Computed values

MgRu<sub>4</sub>Sn<sub>6</sub> (I-42m, no. 121) was studied in r2SCAN, where its Fermi-level density of states equals 0.48 per eV per atom.
CaRu<sub>2</sub>GeP (I4mm, no. 107) was studied in r2SCAN, where its Fermi-level density of states equals 0.51 per eV per atom.
Ag<sub>2</sub>Se (Cmcm, no. 63) was studied in r2SCAN, where its Fermi-level density of states equals 0.098 per eV per atom.
Within r2SCAN, Ta<sub>4</sub>ZnGeC<sub>2</sub> (P-6m2, no. 187) is found to have a Fermi-level density of states of 0.40 per eV per atom.
Within r2SCAN, V<sub>3</sub>Mo<sub>2</sub>Ru (Cmmm, no. 65) is found to have a Fermi-level density of states of 0.55 per eV per atom.
Within r2SCAN, dhcp La is found to have a Fermi-level density of states of 1.63 per eV per atom.
Within r2SCAN, Ca2ZnAl3 (Cm) is found to have a Fermi-level density of states of 0.37 per eV per atom.
Within r2SCAN, SrCaRh<sub>2</sub>Ge<sub>2</sub> (P4mm, no. 99) is found to have a Fermi-level density of states of 0.62 per eV per atom.
Within r2SCAN, Ca2Ru2BP2 (C2/m) is found to have a Fermi-level density of states of 0.29 per eV per atom.
Within r2SCAN, Ce<sub>2</sub>HfVN<sub>5</sub> (Cmc2<sub>1</sub>, no. 36) is found to have a Fermi-level density of states of 0.49 per eV per atom.
Sc<sub>7</sub>Sn<sub>3</sub>N<sub>2</sub> (I4/mmm, no. 139) was studied in r2SCAN, where its Fermi-level density of states equals 0.52 per eV per atom.
Mn<sub>5</sub>Fe<sub>5</sub>Si<sub>6</sub> (Amm2, no. 38) was studied in r2SCAN, where its Fermi-level density of states equals 0.55 per eV per atom.